Simulation summary

β-ZrNI; HSE06; calculated least direct gap 2.72 eV
Ba2SrO3 (Immm, orthorhombic); HSE06; calculated least direct gap 3.50 eV
Sm3AgSnS7 (P63, hexagonal); HSE06 (remark: 4f levels left out); calculated least direct gap 2.79 eV
cubic LiZnSb; HSE06; calculated least direct gap 1.51 eV; density 5.00 g/cm³; energy above competing phases -51 meV/atom; vs measured: LiZnSb (GaGeLi type, P63mc): density 5.222 g/cm³
BaPbBiTaO6 (R3, rhombohedral); HSE06; calculated least direct gap 3.60 eV
NbVO2Br4 (C2, monoclinic); HSE06; calculated least direct gap 1.87 eV
HgNiBr4 (R-3m); HSE06; calculated least direct gap 3.23 eV
HgWO4 (C2/c, monoclinic); HSE06; calculated least direct gap 4.01 eV
BaPb3Se4 (I4/mmm, tetragonal); HSE06; calculated least direct gap 1.28 eV
CaICl (Pmn21); HSE06; calculated least direct gap 4.99 eV
LaYBr6 (R3, rhombohedral); HSE06; calculated least direct gap 5.27 eV
NaUO3F (R3m, rhombohedral); HSE06; calculated least direct gap 4.20 eV